[r²SCAN-D4//ωB97X-D3(BJ)] the gas-phase dissociative electron attachment e⁻ + MnCp(CO)(NH3) → Mn(CO)(NH3) + Cp⁻ (remark: not checked against measurements; a ground state's spin is unsure): thermochemical threshold energy at 0 K = 1.94 eV
[B2GP-PLYP-D3(BJ)//ωB97X-D3(BJ)] gas-phase ion-pair formation e⁻ + In(OH)(Me-amd)2 → In(OH)(Me-amd)⁺ + Me-amd⁻ + e⁻, Me-amd: N,N'-dimethylacetamidinato (remark: not checked against measurements): thermochemical threshold energy at 0 K = 7.78 eV
[ωB97M-V//ωB97X-D3(BJ)] gas-phase dissociative ionization e⁻ + LaCp2H → LaCp2⁺ + H + 2 e⁻ (remark: not checked against measurements): thermochemical threshold energy at 0 K = 7.54 eV
[CCSD(T)//ωB97X-D3(BJ)] gas-phase ion-pair formation e⁻ + c-C4H3F5 → C4H2F5⁺ (SMILES FC1[CH]C(F)(F)C1(F)F) (rearranged) + H⁻ + e⁻, parent molecule: 1,1,2,2,3-pentafluorocyclobutane (remark: not checked against measurements): thermochemical threshold energy at 0 K = 11.86 eV
[CCSD(T)//ωB97X-D3(BJ)] gas-phase ion-pair formation e⁻ + SiMe2(NHtBu) → SiMe2⁻ + NHtBu⁺ (rearranged) + e⁻ (remark: not checked against measurements): thermochemical threshold energy at 0 K = 7.76 eV
[B2GP-PLYP-D3(BJ)//ωB97X-D3(BJ)] gas-phase dissociative electron attachment e⁻ + NbF5(OMe2) → NbF4(OMe2)⁻ (as loosely held pieces) + F (remark: not checked against measurements): thermochemical threshold energy at 0 K = 4.55 eV
[CCSD(T)//ωB97X-D3(BJ)] gas-phase dissociative ionization e⁻ + Al(MeCp)Me2 → AlMe2 + MeCp⁺ + 2 e⁻ (remark: not checked against measurements; a ground state's spin is unsure): thermochemical threshold energy at 0 K = 11.47 eV
[ωB97M-V//ωB97X-D3(BJ)] gas-phase ion-pair formation e⁻ + Zr(OMe)4(SMe2) → Zr(OMe)3(SMe2)⁺ + OCH3⁻ + e⁻ (remark: not checked against measurements): thermochemical threshold energy at 0 K = 7.69 eV
[B2GP-PLYP-D3(BJ)//ωB97X-D3(BJ)] the gas-phase dissociative ionization e⁻ + Pt(MeCp)HMe2 → Pt(MeCp)HMe⁺ + CH3 + 2 e⁻ (remark: not checked against measurements): thermochemical threshold energy at 0 K = 9.14 eV
[CCSD(T)//ωB97X-D3(BJ)] gas-phase dissociative electron attachment e⁻ + Si(tBu)Cl3 → Si(tBu)Cl2 + Cl⁻ (remark: not checked against measurements): thermochemical threshold energy at 0 K = 1.28 eV
[r²SCAN-D4//ωB97X-D3(BJ)] the gas-phase dissociative electron attachment e⁻ + NiF(iPr-amd) → Ni(iPr-amd)⁻ (rearranged) + F, iPr-amd: N,N'-diisopropylacetamidinato (remark: not checked against measurements; lacks the spin-orbit correction): thermochemical threshold energy at 0 K = 4.76 eV
[r²SCAN-D4//ωB97X-D3(BJ)] gas-phase dissociative electron attachment e⁻ + Nb(O)Et3 → NbEt3⁻ (rearranged) + O (remark: not checked against measurements): thermochemical threshold energy at 0 K = 7.39 eV
[PBE0-D3(BJ)//ωB97X-D3(BJ)] the gas-phase dissociative electron attachment e⁻ + MnCp(C2Me2)(CO) → MnCp(C2Me2)⁻ + CO, C2Me2: 2-butyne (remark: not checked against measurements; a ground state's spin is unsure): thermochemical threshold energy at 0 K = 0.52 eV
[CCSD(T)//ωB97X-D3(BJ)] ionizing collision of an electron with a free NbF4Cl molecule producing NbF3Cl + F⁺ + 2e (remark: not checked against measurements): thermochemical threshold energy at 0 K = 22.47 eV
[CCSD(T)//ωB97X-D3(BJ)] ionizing collision of an electron with a free WF2Cl4 molecule producing WF2Cl3 + Cl⁺ + 2e (remark: not checked against measurements; some of this molecule's thresholds have a large triples correction): thermochemical threshold energy at 0 K = 15.25 eV
[CCSD(T)//ωB97X-D3(BJ)] the gas-phase dissociative ionization e⁻ + SiF4(NHMe2) → SiF4 + HNMe2⁺ + 2 e⁻ (remark: not checked against measurements): thermochemical threshold energy at 0 K = 8.81 eV
[B2GP-PLYP-D3(BJ)//ωB97X-D3(BJ)] gas-phase dissociative electron attachment e⁻ + NiMe2(cod) → NiMe2⁻ + cod, cod: 1,5-cyclooctadiene (remark: not checked against measurements; spin-contaminated): thermochemical threshold energy at 0 K = 0.62 eV
[r²SCAN-D4//ωB97X-D3(BJ)] the gas-phase ion-pair formation e⁻ + Te(SMe)2 → Te(SMe)⁻ + SMe⁺ (rearranged) + e⁻ (remark: not checked against measurements): thermochemical threshold energy at 0 K = 8.20 eV
[PBE0-D3(BJ)//ωB97X-D3(BJ)] gas-phase dissociative electron attachment e⁻ + S(NHMe)(NEtMe) → S(NHMe) + NEtMe⁻ (remark: not checked against measurements): thermochemical threshold energy at 0 K = 1.51 eV
[B2GP-PLYP-D3(BJ)//ωB97X-D3(BJ)] the gas-phase dissociative ionization e⁻ + AsH(NMe2) → AsH + NMe2⁺ (rearranged) + 2 e⁻ (remark: not checked against measurements): thermochemical threshold energy at 0 K = 8.11 eV
[r²SCAN-D4//ωB97X-D3(BJ)] gas-phase dissociative ionization e⁻ + Nb(O)H(OiPr)2 → NbO(OiPr)2⁺ + H + 2 e⁻ (remark: not checked against measurements): thermochemical threshold energy at 0 K = 9.85 eV
[PBE0-D3(BJ)//ωB97X-D3(BJ)] acac⁻ formation by DEA to gaseous Pt(OH)(acac), with Pt(OH) as the neutral co-fragment, acac: acetylacetonato (remark: not checked against measurements): thermochemical threshold energy at 0 K = 0.78 eV
[CCSD(T)//ωB97X-D3(BJ)] gas-phase dissociative electron attachment e⁻ + Hdmamp → CH3C(CH2)(CH3)OH + NMe2⁻, parent molecule: 1-dimethylamino-2-methyl-2-propanol (remark: not checked against measurements): thermochemical threshold energy at 0 K = 2.90 eV
[PBE0-D3(BJ)//ωB97X-D3(BJ)] gas-phase dissociative ionization e⁻ + Te(NH2)(NHtBu) → Te(NH2)⁺ + NHtBu + 2 e⁻ (remark: not checked against measurements; a ground state's spin is unsure): thermochemical threshold energy at 0 K = 10.19 eV
[B2GP-PLYP-D3(BJ)//ωB97X-D3(BJ)] gas-phase dissociative electron attachment e⁻ + NbCl5(NHMe2) → NbCl4(NHMe2) + Cl⁻ (remark: not checked against measurements): thermochemical threshold energy at 0 K = -0.48 eV
[CCSD(T)//ωB97X-D3(BJ)] the gas-phase ion-pair formation e⁻ + SnHEt3 → SnHEt2⁻ + C2H5⁺ + e⁻ (remark: not checked against measurements): thermochemical threshold energy at 0 K = 9.18 eV
[CCSD(T)//ωB97X-D3(BJ)] the gas-phase ion-pair formation e⁻ + Ru(allyl)Cl(CO) → Ru(allyl)(CO)⁺ + Cl⁻ + e⁻ (remark: not checked against measurements; some of this molecule's thresholds have a large triples correction): thermochemical threshold energy at 0 K = 7.51 eV
[ωB97M-V//ωB97X-D3(BJ)] NbCl4⁻ formation by dissociative electron capture on gas-phase Nb(iPr)Cl4, with loss of neutral iPr (remark: not checked against measurements): thermochemical threshold energy at 0 K = -1.37 eV
[ωB97M-V//ωB97X-D3(BJ)] gas-phase ion-pair formation e⁻ + LaCl2(OtBu) → LaCl2⁺ + OtBu⁻ + e⁻ (remark: not checked against measurements): thermochemical threshold energy at 0 K = 9.24 eV
[CCSD(T)//ωB97X-D3(BJ)] gas-phase dissociative electron attachment e⁻ + GeH2(NMe2)2 → GeH(NMe2)2⁻ + H (remark: not checked against measurements): thermochemical threshold energy at 0 K = 1.79 eV
[B2GP-PLYP-D3(BJ)//ωB97X-D3(BJ)] gas-phase dissociative electron attachment e⁻ + RuH(iPr-amd)(CO)2 → Ru(iPr-amd)(CO)2⁻ + H, iPr-amd: N,N'-diisopropylacetamidinato (remark: not checked against measurements): thermochemical threshold energy at 0 K = 0.64 eV
[B2GP-PLYP-D3(BJ)//ωB97X-D3(BJ)] gas-phase dissociative electron attachment e⁻ + BMe2(SiMe3) → BMe2⁻ + SiMe3 (remark: not checked against measurements): thermochemical threshold energy at 0 K = 3.60 eV